DFT results

DFT (PBEsol) run on Ba2Cu3S5 [Cmmm], under biaxial strain of +3% in the (001) plane, other dimensions fixed finished: density of electronic states g(E) within roughly 0.2 eV on either side of the Fermi level = 0.394 states/eV per atom, E_strain = 22.97 meV/atom, mean in-plane stress σ∥ (positive = tensile) = 4.909 GPa
HSEsol run on SrMg2La [P4/mmm] finished: density of electronic states g(E) within roughly 0.2 eV on either side of the Fermi level = 0.711 states/eV per atom
M06-SX run on LaScSb [I4/mmm] finished: density of electronic states g(E) within roughly 0.2 eV on either side of the Fermi level = 0.544 states/eV per atom
vdW-DF-cx run on Ta2GaC [R3m] finished: density of electronic states g(E) within roughly 0.2 eV on either side of the Fermi level = 0.349 states/eV per atom, Fermi velocity averaged over the Fermi surface = 5.476 10⁵ m/s